First-principles data

Co2Y2Mg3(100) (space group Cmmm), 5.6 Å film by DFT (r2SCAN) → computed energy band gap 0.00 eV
Y2MgS3(001) (space group I4/mmm), 8.2 Å film by HSE03 → computed energy band gap 0.00 eV
BaAuGe, (11-20) film, about 9 Å thick (on the ordered crystal's own axes), with La for the outermost Ba by hybrid DFT (HSE06) → computed energy band gap 0.00 eV
Cu5Al4 (space group I4/mmm), (110) surface, 11.1 Å film by hybrid DFT (HSE06) → computed energy band gap 0.00 eV